We ran B3LYP-D4/C-PCM on the oxidation of the Si–C bond in low-k OSG (modeled as a Si(OH)2F-CH3 cluster) by H2SO5 in water (3 further explicit waters, etchant at 1 mol/L, its parts already together, multistep oxidation) (remark: this method missed its lab check) and found that its free energy rise between the two structures that determine the ωB97M-V barrier (25 °C) is 121.3 kJ mol⁻¹.
We ran binary-encounter-Bethe (BEB) theory on Hartree-Fock orbitals with an ωB97M-V threshold on gaseous SbCl3(PMe3) (name: trichloro(trimethylphosphine)antimony) (remark: this method missed its lab check) and found that its maximum total electron-impact ionization cross section is 25.1 Å².